Computed values

According to DFT-HSE06, the ordered Rb0.8K0.2I(110) surface (No. 139) (film 14.5 angstroms in thickness) has a theoretical E_g (direct) of 4.820 eV.
At the DFT-r2SCAN level, Cl_{O} (site 2 of 3) in KInGe2O6 (No. 15) (substitution level 1/24) shows a theoretical width of the largest electronic gap close to E_F of 2.876 eV and a theoretical highest occupied to lowest unoccupied eigenvalue gap of 0.000 eV.